Q: What does r²SCAN+rVV10 give for trigonal Li2ICl (space group P3m1)?
A: The calculated band gap is 4.5 eV.

Task: estimate the DFT-HSE06 result for monoclinic Lu2ReO4F5 (space group C2/c).
Answer: calculated band gap 5.6 eV

Q: What does DD-r²SCANH with spin-orbit coupling give for rhombohedral RbTlO2 (space group R-3m)?
A: The calculated band gap is 2.8 eV.

Task: estimate the DFT-HSE06 result for tetragonal sodium bis(oxalato)borate (space group I-42m).
Answer: calculated band gap 5.5 eV

Q: What does DD-r²SCANH with spin-orbit coupling give for trigonal TlLaCd3Se5 (space group P3m1)?
A: The calculated band gap is 1.8 eV.

Task: estimate the DFT-HSE06 result for trigonal MgCdZnP2 (space group P3m1).
Answer: calculated band gap 1.3 eV

Q: What does DFT-HSE06 give for K6PdTe2 (space group P-6)?
A: The calculated band gap is 1.3 eV.

Q: What does DFT-r2SCAN give for rhombohedral Lu2ThS (space group R-3m)?
A: The calculated band gap is 0.0 eV.

Q: What does DFT-HSE06 give for orthorhombic KTi3NbO9 (space group Pmn2_1)?
A: The calculated band gap is 4.2 eV.

Q: What does r²SCAN+rVV10 give for tetragonal Ta4CoSi (space group P4/mcc)?
A: The calculated band gap is 0.0 eV.

Q: What does DFT-r2SCAN give for hexagonal ScReC2 (space group P6_3/mmc)?
A: The calculated band gap is 0.0 eV.

Q: What does DD-r²SCANH with spin-orbit coupling give for orthorhombic LiSrAs (space group Pnma)?
A: The calculated band gap is 1.9 eV.

Task: estimate the DFT-HSE06 result for cubic K2RhGaH6 (space group Fm-3m).
Answer: calculated band gap 1.1 eV

Q: What does DFT-HSE06 give for rhombohedral lead scandium tantalate (space group R3)?
A: The calculated band gap is 4.1 eV.

Task: estimate the DFT-r2SCAN result for LiIr (space group Pm-3m).
Answer: calculated band gap 0.0 eV

Q: What does DFT-HSE06 give for rhombohedral Y3O4Br (space group R-3m)?
A: The calculated band gap is 4.8 eV.

Task: estimate the G0W0 with spin-orbit coupling result for 2H-lead iodide.
Answer: calculated band gap 2.6 eV
Experiment gives it a band gap of 2.57 eV (hexagonal).

Q: What does DFT-HSE06 give for LiScS2 (space group P-3m1)?
A: The calculated band gap is 2.4 eV.

Q: What does r²SCAN+rVV10 give for rhombohedral SnF3 (space group R-3)?
A: The calculated band gap is 3.6 eV.

Q: What does r²SCAN+rVV10 give for monoclinic TlCrSn2Se6 (space group C2/m)?
A: The calculated band gap is 0.0 eV.

Task: estimate the DFT-HSE06 result for tetragonal CsBi4F13 (space group I-4).
Answer: calculated band gap 6.5 eV

Task: estimate the DFT-HSE06 result for hexagonal WMo3Se2S6 (space group P-6m2).
Answer: calculated band gap 1.0 eV

Task: estimate the DFT-HSE06 result for 1T-germanium ditelluride (space group P-3m1).
Answer: calculated band gap 0.0 eV
In the lab, GeTe2 (phase not stated) shows an optical gap of 0.81 eV (film, annealed at 120 °C, partly crystallised, Tauc plot).

Q: What does r²SCAN+rVV10 give for rhombohedral thallium bismuth sulfide (space group R-3m)?
A: The calculated band gap is 0.6 eV.
As measured, it has a band gap of 0.4 eV.